## clean ruthenium (0001) surface, reaction [C4H10O3P]H* + MoO2Cl2 → [C4H10O3P]MoOCl2(OH)* at a full inhibitor layer of butylphosphonic acid (bound by BuPO3H2 → PC4H10O3* + ½ H2; 5.7 per nm²), A = 1.57 nm² per cell
r²SCAN+rVV10 results
remark: an inhibitor lifts off the surface, over an unknown barrier; an unconfirmed saddle; its electronic state is in doubt; the reference layer relaxed to a lower form
atoms-in-molecules (AIM) charge of the reacting H atom at the transition state: 0.64 e
atoms-in-molecules (AIM) charge of the reacting Mo atom at the transition state: 2.45 e

## hydroxylated monoclinic ZrO2(-111), with 4.5 bridging OH per nm², reaction O-H* + Zr(NEtMe)4 → O-Zr(NEtMe)3* + HNEtMe (first ligand exchange), 1.33 nm² cell
r²SCAN+rVV10 results
remark: crowded by its periodic images
Bader partial charge of the reacting hydrogen atom at the transition state: 0.57 e
Bader partial charge of the reacting zirconium atom at the transition state: 2.44 e
Bader partial charge of the reacting nitrogen atom at the transition state: -1.22 e